DFT results

F atom elimination from SiF<sub>3</sub> upon gas-phase electron capture to leave the SiF<sub>2</sub>⁻ anion; B2GP-PLYP-D3(BJ)//ωB97X-D3(BJ) (remark: not checked against measurements); E<sub>th</sub> (thermochemical, 0 K) 4.24 eV
HfZrO<sub>4</sub> (HZO) (space group Pc), Fe<sub>Hf</sub> center, polar orthorhombic phase, Hf and Zr in alternate (001) planes, charge +2, spin 2, about C1 symmetry, nucleus: Fe with 6 O at 1.79 to 1.94 Å, part of the defect and with the most spin; DD-PBE0 on HSE06 geometries (remark: a lower, rearranged state exists; the ground state is unsure); integrated spin magnetization in the atom's Voronoi volume 2.658 electrons
gas-phase reaction SnH → Sn + H; a collision-limit estimate on PBE0-D3(BJ) (remark: not checked against measurements; spin-orbit coupling is treated only roughly); common logarithm of an upper bound on the high-pressure-limit rate constant in s⁻¹ at 200 °C -11.0; common logarithm of an upper bound on the high-pressure-limit rate constant in s⁻¹ at 300 °C -6.5; common logarithm of an upper bound on the high-pressure-limit rate constant in s⁻¹ at 400 °C -3.4
a free-standing (001) film of 6 cation layers cut from θ (C2/m) Al2O3, indexed on a 11.8 × 2.9 × 5.6 Å cell, 2×1 cell, with 2 × (O replaced by NH) on each face per 34 Å² cell; LDA on r²SCAN+rVV10 geometries (remark: not checked against measurements; sensitive to the arrangement of H); magnitude of the vacuum-level offset between the two faces 0.00 eV